Calculated properties

According to PBEsol, NaPSe3 (P-1) has a volume of 25.1 Å³ per atom.
At the r2SCAN-L level, a Mn atom occupying a Hf lattice site in orthorhombic-II HfO2 (on 1 of 8 sublattice sites) (remark: doubtful: it includes the strain energy of another functional's geometry) shows a substitution energy of 6.35 eV.
According to TASK, RbPS3 (1 1 0) (Immm) (film thickness 21.4 Å) has an ionization energy of 5.45 eV.
At the r²SCAN level, a neutral O interstitial in Ba6PN2 (P-1) (36-atom cell) shows a largest shift of a host atom of 1.099 Å.